According to G0W0@ωB97X-D3(BJ)//ωB97X-D3(BJ), gaseous ZnEt2(py) (name: diethyl(pyridine)zinc) (remark: not checked against measurements) has a binding energy of the occupied level numbered 20 from the HOMO, degenerate sets counted once of 16.7 eV, a binding energy of the occupied level numbered 21 from the HOMO, degenerate sets counted once of 16.8 eV, a binding energy of the occupied level numbered 22 from the HOMO, degenerate sets counted once of 18.3 eV, a binding energy of the occupied level numbered 23 from the HOMO, degenerate sets counted once of 19.1 eV, a binding energy of the occupied level numbered 24 from the HOMO, degenerate sets counted once of 19.2 eV and a binding energy of the occupied level numbered 25 from the HOMO, degenerate sets counted once of 21.1 eV.